First-principles data

10H-ZnS (space group P63mc), -1.5% biaxial strain in the (11-20) plane | DD-r2SCANH | theoretical smallest valence-to-conduction band gap at the same k-point 3.998 eV; vs experiment: unstrained ZnS (sphalerite, F-43m): band gap = 3.54 eV (298 K)
Ag3Fe3O4 (space group No. 166) | PET-OMat-S (machine-learned potential) (remark: not the ground state) | VRH shear modulus G 4.36 GPa | E_VRH 12.41 GPa | elastic tensor component C11 50.93 GPa | elastic tensor component C12 38.52 GPa | elastic tensor component C13 11.82 GPa | elastic tensor component C33 33.97 GPa